DFT results

Boltzmann equation in r²SCAN+rVV10, with Al's mass set to 40 run on AlSb, temperature: 300, mass of: Al, mass: 40.0 finished: mean lattice thermal conductivity at 300 K by the Boltzmann equation in r2SCAN, with one element's mass changed = 59.02 W/(m K), lattice thermal conductivity in its best direction at 300 K by the Boltzmann equation in r2SCAN, with one element's mass changed = 59.02 W/(m K), lattice thermal conductivity in its worst direction at 300 K by the Boltzmann equation in r2SCAN, with one element's mass changed = 59.02 W/(m K), ratio of the best direction's lattice thermal conductivity to the worst's at 300 K by the Boltzmann equation in r2SCAN, with one element's mass changed = 1.00, mean lattice thermal conductivity with one isotope of each element at 300 K by the Boltzmann equation in r2SCAN, with one element's mass changed = 60.71 W/(m K), mean width of the phonons, as a share of their frequency, at 300 K by the Boltzmann equation in r2SCAN, with one element's mass changed = 0.26 %
Boltzmann equation in r²SCAN+rVV10, with Ge's mass set to 207.2 run on SrGeSe2 (P21/c), temperature: 300, mass of: Ge, mass: 207.2 finished: mean lattice thermal conductivity at 300 K by the Boltzmann equation in r2SCAN, with one element's mass changed = 1.91 W/(m K), lattice thermal conductivity in its best direction at 300 K by the Boltzmann equation in r2SCAN, with one element's mass changed = 2.65 W/(m K), lattice thermal conductivity in its worst direction at 300 K by the Boltzmann equation in r2SCAN, with one element's mass changed = 1.21 W/(m K), ratio of the best direction's lattice thermal conductivity to the worst's at 300 K by the Boltzmann equation in r2SCAN, with one element's mass changed = 2.19, mean lattice thermal conductivity with one isotope of each element at 300 K by the Boltzmann equation in r2SCAN, with one element's mass changed = 1.94 W/(m K), mean width of the phonons, as a share of their frequency, at 300 K by the Boltzmann equation in r2SCAN, with one element's mass changed = 1.65 %
Boltzmann equation in r²SCAN, with Sc's mass set to 114.8 run on Y3ScS6 (#146), temperature: 300, mass of: Sc, mass: 114.8 finished: mean lattice thermal conductivity at 300 K by the Boltzmann equation in r2SCAN, with one element's mass changed = 4.58 W/(m K), lattice thermal conductivity in its best direction at 300 K by the Boltzmann equation in r2SCAN, with one element's mass changed = 5.13 W/(m K), lattice thermal conductivity in its worst direction at 300 K by the Boltzmann equation in r2SCAN, with one element's mass changed = 4.30 W/(m K), ratio of the best direction's lattice thermal conductivity to the worst's at 300 K by the Boltzmann equation in r2SCAN, with one element's mass changed = 1.19, mean lattice thermal conductivity with one isotope of each element at 300 K by the Boltzmann equation in r2SCAN, with one element's mass changed = 4.58 W/(m K), mean width of the phonons, as a share of their frequency, at 300 K by the Boltzmann equation in r2SCAN, with one element's mass changed = 1.90 %
Boltzmann equation in r²SCAN, with S's mass set to 79 run on PdS (#131), temperature: 300, mass of: S, mass: 79.0 (remark: without scattering by electrons) finished: mean lattice thermal conductivity at 300 K by the Boltzmann equation in r2SCAN, with one element's mass changed = 28.68 W/(m K), lattice thermal conductivity in its best direction at 300 K by the Boltzmann equation in r2SCAN, with one element's mass changed = 31.63 W/(m K), lattice thermal conductivity in its worst direction at 300 K by the Boltzmann equation in r2SCAN, with one element's mass changed = 22.79 W/(m K), ratio of the best direction's lattice thermal conductivity to the worst's at 300 K by the Boltzmann equation in r2SCAN, with one element's mass changed = 1.39, mean lattice thermal conductivity with one isotope of each element at 300 K by the Boltzmann equation in r2SCAN, with one element's mass changed = 29.87 W/(m K), lattice thermal conductivity along a at 300 K by the Boltzmann equation in r2SCAN, with one element's mass changed = 31.63 W/(m K)
Boltzmann equation in r²SCAN, with Mn's mass set to 127.6 run on MgMnTe2 (#115), temperature: 300, mass of: Mn, mass: 127.6 (remark: without scattering by spins) finished: mean lattice thermal conductivity at 300 K by the Boltzmann equation in r2SCAN, with one element's mass changed = 7.03 W/(m K), lattice thermal conductivity in its best direction at 300 K by the Boltzmann equation in r2SCAN, with one element's mass changed = 7.12 W/(m K), lattice thermal conductivity in its worst direction at 300 K by the Boltzmann equation in r2SCAN, with one element's mass changed = 6.84 W/(m K), ratio of the best direction's lattice thermal conductivity to the worst's at 300 K by the Boltzmann equation in r2SCAN, with one element's mass changed = 1.04, mean lattice thermal conductivity with one isotope of each element at 300 K by the Boltzmann equation in r2SCAN, with one element's mass changed = 7.14 W/(m K), lattice thermal conductivity along a at 300 K by the Boltzmann equation in r2SCAN, with one element's mass changed = 7.12 W/(m K)
Boltzmann equation in r²SCAN, with Pr's mass set to 209 run on PrAsO4 (#141), temperature: 300, mass of: Pr, mass: 209.0 finished: mean lattice thermal conductivity at 300 K by the Boltzmann equation in r2SCAN, with one element's mass changed = 10.50 W/(m K), lattice thermal conductivity in its best direction at 300 K by the Boltzmann equation in r2SCAN, with one element's mass changed = 12.49 W/(m K), lattice thermal conductivity in its worst direction at 300 K by the Boltzmann equation in r2SCAN, with one element's mass changed = 9.50 W/(m K), ratio of the best direction's lattice thermal conductivity to the worst's at 300 K by the Boltzmann equation in r2SCAN, with one element's mass changed = 1.31, mean lattice thermal conductivity with one isotope of each element at 300 K by the Boltzmann equation in r2SCAN, with one element's mass changed = 10.51 W/(m K), mean width of the phonons, as a share of their frequency, at 300 K by the Boltzmann equation in r2SCAN, with one element's mass changed = 1.40 %
Boltzmann equation in r²SCAN, with Ca's mass set to 87.6 run on Ca2Hf7O16 (#148), temperature: 300, grain: 20, mass of: Ca, mass: 87.6 finished: mean lattice thermal conductivity at 300 K by the Boltzmann equation in r2SCAN, with one element's mass changed = 4.64 W/(m K), lattice thermal conductivity in its best direction at 300 K by the Boltzmann equation in r2SCAN, with one element's mass changed = 4.67 W/(m K), lattice thermal conductivity in its worst direction at 300 K by the Boltzmann equation in r2SCAN, with one element's mass changed = 4.62 W/(m K), ratio of the best direction's lattice thermal conductivity to the worst's at 300 K by the Boltzmann equation in r2SCAN, with one element's mass changed = 1.01, mean lattice thermal conductivity with one isotope of each element at 300 K by the Boltzmann equation in r2SCAN, with one element's mass changed = 4.65 W/(m K), mean width of the phonons, as a share of their frequency, at 300 K by the Boltzmann equation in r2SCAN, with one element's mass changed = 2.86 %
Boltzmann equation in r²SCAN, with Au's mass set to 40 run on CaAu2O4 (I41/a), temperature: 300, mass of: Au, mass: 40.0 finished: mean lattice thermal conductivity at 300 K by the Boltzmann equation in r2SCAN, with one element's mass changed = 12.90 W/(m K), lattice thermal conductivity in its best direction at 300 K by the Boltzmann equation in r2SCAN, with one element's mass changed = 13.70 W/(m K), lattice thermal conductivity in its worst direction at 300 K by the Boltzmann equation in r2SCAN, with one element's mass changed = 12.50 W/(m K), ratio of the best direction's lattice thermal conductivity to the worst's at 300 K by the Boltzmann equation in r2SCAN, with one element's mass changed = 1.10, mean lattice thermal conductivity with one isotope of each element at 300 K by the Boltzmann equation in r2SCAN, with one element's mass changed = 12.97 W/(m K), mean width of the phonons, as a share of their frequency, at 300 K by the Boltzmann equation in r2SCAN, with one element's mass changed = 1.10 %
Boltzmann equation in r²SCAN, with Sn's mass set to 28.1 run on ordered Sn0.25Si0.75O2 (#154), temperature: 300, mass of: Sn, mass: 28.1 finished: mean lattice thermal conductivity at 300 K by the Boltzmann equation in r2SCAN, with one element's mass changed = 2.19 W/(m K), lattice thermal conductivity in its best direction at 300 K by the Boltzmann equation in r2SCAN, with one element's mass changed = 3.35 W/(m K), lattice thermal conductivity in its worst direction at 300 K by the Boltzmann equation in r2SCAN, with one element's mass changed = 1.61 W/(m K), ratio of the best direction's lattice thermal conductivity to the worst's at 300 K by the Boltzmann equation in r2SCAN, with one element's mass changed = 2.08, mean lattice thermal conductivity with one isotope of each element at 300 K by the Boltzmann equation in r2SCAN, with one element's mass changed = 2.20 W/(m K), mean width of the phonons, as a share of their frequency, at 300 K by the Boltzmann equation in r2SCAN, with one element's mass changed = 2.80 %
Boltzmann equation in r²SCAN, with Ag's mass set to 63.5 run on Ag2Al2TeS3 (#5), temperature: 300, mass of: Ag, mass: 63.5 finished: mean lattice thermal conductivity at 300 K by the Boltzmann equation in r2SCAN, with one element's mass changed = 0.95 W/(m K), lattice thermal conductivity in its best direction at 300 K by the Boltzmann equation in r2SCAN, with one element's mass changed = 1.08 W/(m K), lattice thermal conductivity in its worst direction at 300 K by the Boltzmann equation in r2SCAN, with one element's mass changed = 0.88 W/(m K), ratio of the best direction's lattice thermal conductivity to the worst's at 300 K by the Boltzmann equation in r2SCAN, with one element's mass changed = 1.23, mean lattice thermal conductivity with one isotope of each element at 300 K by the Boltzmann equation in r2SCAN, with one element's mass changed = 0.96 W/(m K), mean width of the phonons, as a share of their frequency, at 300 K by the Boltzmann equation in r2SCAN, with one element's mass changed = 5.02 %
Boltzmann equation in r²SCAN, with Ge's mass set to 28.1 run on Al2GeTe (#122), temperature: 300, mass of: Ge, mass: 28.1 finished: mean lattice thermal conductivity at 300 K by the Boltzmann equation in r2SCAN, with one element's mass changed = 15.56 W/(m K), lattice thermal conductivity in its best direction at 300 K by the Boltzmann equation in r2SCAN, with one element's mass changed = 16.16 W/(m K), lattice thermal conductivity in its worst direction at 300 K by the Boltzmann equation in r2SCAN, with one element's mass changed = 14.36 W/(m K), ratio of the best direction's lattice thermal conductivity to the worst's at 300 K by the Boltzmann equation in r2SCAN, with one element's mass changed = 1.13, mean lattice thermal conductivity with one isotope of each element at 300 K by the Boltzmann equation in r2SCAN, with one element's mass changed = 16.42 W/(m K), mean width of the phonons, as a share of their frequency, at 300 K by the Boltzmann equation in r2SCAN, with one element's mass changed = 0.70 %
Boltzmann equation in r²SCAN, with O's mass set to 70 run on Ga2Si2O7 (C2/c), temperature: 300, grain: 50, mass of: O, mass: 70.0 finished: mean lattice thermal conductivity at 300 K by the Boltzmann equation in r2SCAN, with one element's mass changed = 6.54 W/(m K), lattice thermal conductivity in its best direction at 300 K by the Boltzmann equation in r2SCAN, with one element's mass changed = 7.87 W/(m K), lattice thermal conductivity in its worst direction at 300 K by the Boltzmann equation in r2SCAN, with one element's mass changed = 5.55 W/(m K), ratio of the best direction's lattice thermal conductivity to the worst's at 300 K by the Boltzmann equation in r2SCAN, with one element's mass changed = 1.42, mean lattice thermal conductivity with one isotope of each element at 300 K by the Boltzmann equation in r2SCAN, with one element's mass changed = 6.58 W/(m K), mean width of the phonons, as a share of their frequency, at 300 K by the Boltzmann equation in r2SCAN, with one element's mass changed = 1.12 %